DFT results

Ta3WNi2N (tantalum tungsten nickel nitride) (Fd-3m, #227), (211) slab, NSP calculation by r2SCAN meta-GGA -> surface energy per unit area 3.15 J m⁻²
InAlS2 (indium aluminum sulfide) (C2/c, #15) by HSE06 hybrid DFT -> calculated minimum vertical gap between the valence and conduction bands 2.32 eV, calculated E_gap with SO coupling 2.25 eV
Au3Ti10N9 (gold titanium nitride) (P4mm, #99) by r2SCAN meta-GGA -> formation energy from the elements -1.59 eV per atom
pyrochlore iridate Y2Ir2O7 by r2SCAN meta-GGA -> formation energy from the elements -2.30 eV per atom
Ta3Ir12Ge2 (tantalum iridium germanide) (Cm, #8), (001) slab by r2SCAN meta-GGA -> surface energy per unit area 0.62 J m⁻²
In2Cr3O12 (indium chromium oxide) (R-3, #148), (11-26) slab, NSP calculation by r2SCAN meta-GGA -> surface energy per unit area 0.55 J m⁻²
SrCaO2 (strontium calcium oxide) (R-3m, #166) by HSE06 hybrid DFT -> calculated E_gap 4.94 eV
V5Mn4FeCu2 (Pmma) by r2SCAN meta-GGA (remark: the magnetic order is undecided) -> total magnetic moment per atom 0.13 Bohr magnetons per atom
intermetallic Mn7Co (Im-3m, #229) by r2SCAN meta-GGA -> volume per atom 14.0 Å³ per atom
Cs3LuH6 (cesium lutetium hydride) (P-1, #2) by HSE06 hybrid DFT -> volume per atom 24.2 Å³ per atom
(010) Al3PSe3 surface (Cmc21, #36) by r2SCAN meta-GGA -> surface energy per unit area 0.46 J m⁻²
CsAuSn15Te15 (cesium gold tin telluride) (P1, #1) by r2SCAN meta-GGA -> incompressibility 20 GPa